formula & space group & case & functional & remark & total spin moment m$_{s}$ of the cell [μ_B] & largest atomic spin magnetic moment [μ_B] \\
\hline
AlGaP$_{2}$ & #115 & neutral Al vacancy, 32-atom cell & PBEsol & doubtful: the moment doesn't fit the electron count, so bands are partly filled on this k-mesh & 1.889 & 0.160 \\